Simulation summary

Q: What does r2SCAN give for TaLaGe₃ [#194]?
A: The colour CIELAB (L*) is 77, the colour CIELAB (a*) is 1, the colour CIELAB (b*) is 1 and the colour CIELAB (C*) is 1.

Task: estimate the r2SCAN result for ordered Ba₀.₅Sr₀.₅IrN [#115].
Answer: colour CIELAB (L*) 71, colour CIELAB (a*) 9, colour CIELAB (b*) 3 and colour CIELAB (C*) 10

Q: What does r2SCAN give for RuZr₆Ge₂ [#189]?
A: The colour CIELAB (L*) is 77, the colour CIELAB (a*) is -1, the colour CIELAB (b*) is 1 and the colour CIELAB (C*) is 1.

Q: What does r2SCAN give for ScMgRh5P2 [P4/mmm]?
A: The colour CIELAB (L*) is 83, the colour CIELAB (a*) is 2, the colour CIELAB (b*) is 6 and the colour CIELAB (C*) is 7.

Task: estimate the r2SCAN result for Y₃PSe₂ [#71].
Answer: colour CIELAB (L*) 45, colour CIELAB (a*) 32, colour CIELAB (b*) -3 and colour CIELAB (C*) 32

Task: estimate the r2SCAN result for Pt₂PdCo [#166].
Answer: colour CIELAB (L*) 86, colour CIELAB (a*) 2, colour CIELAB (b*) 2 and colour CIELAB (C*) 3

Task: estimate the r2SCAN result for Au₂Rh₃Ca₈ [#65].
Answer: colour CIELAB (L*) 81, colour CIELAB (a*) 0.00, colour CIELAB (b*) 8 and colour CIELAB (C*) 8

Task: estimate the r2SCAN result for Ga₂Ca₂SrSi₂ [#71].
Answer: colour CIELAB (L*) 71, colour CIELAB (a*) -1, colour CIELAB (b*) 0.00 and colour CIELAB (C*) 2